DFT results

Compound, Case, Theory, Remark, Result
a-SiO2 (4.1 OH/nm²), "reaction [C4H7O2]* + HfCl4 → Cl* + [C4H7O2]HfCl3 at a full inhibitor layer of butanoic acid (bound by nPrCOOH + OH* → C4H7O2* + H2O; 3.4 per nm²), less one molecule per cell,, A = 1.45 nm², P = 10 Pa", transition-state theory on r2SCAN+rVV10, not checked against measurements; a higher saddle may lie on the way; an unconfirmed saddle; one patch of a glass that a learned potential made; the separated products may be too high; the slab has a lower form; with estimated vibrations, "log10(r_net / s⁻¹) per site at 150 °C, competing reactions neglected -10.0; log10(r_net / s⁻¹) per site at 250 °C, competing reactions neglected -5.5; log10(r_net / s⁻¹) per site at 350 °C, competing reactions neglected -2.5"
clean Si(001)-(2×1) with one Sn substituted at the closest like top-layer site that is not bonded to the reaction site, "reaction Si2H6(g) → Si2H5* + H* (dissociative adsorption) at the two atoms of one dimer (bare Si and bare Si), slab model with a 2.36 nm² lateral cell", transition-state theory on RPBE//r2SCAN+rVV10, r2SCAN+rVV10 missed its lab check on barriers, "log10 of the number of barrier crossings per second per free site from the gas at 1 Torr, 400 °C -2.0; log10 of the number of barrier crossings per second per free site from the gas at 1 Torr, 600 °C -1.3; log10 of the number of barrier crossings per second per free site from the gas at 1 Torr, 800 °C -0.7; log10 of the number of barrier crossings per second per free site from the gas at 1 Torr, 1000 °C -0.4"